| formula | symmetry | system | theory | remark | result |
|---|---|---|---|---|---|
| hexagonal Pd2Sn3 | P6_3/mmc, #194 | (0001) face, 19.5 Å thick film | HSE06 hybrid DFT | doubtful: it includes the strain energy of another functional's geometry | surface energy 0.92 J/m² |
| NaAg3ZrSe2S2 | Cmm2 | - | GAM | - | effective mass of electrons 0.34 m0 |
| rhombohedral PdNi2Ge4 | R-3m, #166 | Pt_Ni center, site fraction 1/8 | r2SCAN meta-GGA | - | lattice constant a 3.833 Å; lattice constant c 25.58 Å; average of the 8 shortest interatomic distances from the doping site 2.566 Å; ΔV/V (per-atom volumes) 2.026 % |
| MgZrO3 | R-3 | (10-11) surface, 8.8 Å film | HISS | - | calculated direct gap Eg,dir 6.389 eV |